DFT results

La2MgC2 (I4/mmm) by PET-OMAD-S (machine-learned potential) -> elastic constant C11 87.94 GPa, elastic constant C12 91.00 GPa, elastic constant C13 32.65 GPa, elastic constant C33 113.5 GPa, elastic constant C44 13.17 GPa, Γ-point frequency of the computational cell's topmost phonon branch 486.5 cm^-1